DFT results

Compound  System  Method  Remark  Result
amorphous Al2O3 on amorphous InGa3Zn2O8  Al atom (bonded to 5 O at 1.80 to 1.90 Å; bonded to the added O; 2.7 Å into the amorphous Al2O3 from the interface) at interstitial O (charge -2; 2.8 Å into the amorphous Al2O3 from the interface) in a stack  HSE06 ΔSCF  atoms' shifts narrowly missed their lab check; one small model of the interface; includes a wider rearrangement of the stack; the frozen core made Al's shifts 12% off in test molecules  Al 2p BE shift (reference: mean peak position inside the amorphous Al2O3, defect absent) -1.54 eV
reaction Si2H6* + F* → SiH3SiH2* + HF* on Mo(110) precovered with 7.1 F per nm²  1.12 nm² cell  rev-vdW-DF2  not checked against measurements; the layer rearranges into a higher form than its reference, and a lower one may exist; an adsorbate has partly split; an adsorbed state may be short-lived; it may split as it lands  reaction energy for separately adsorbed reactants and products 1.07 eV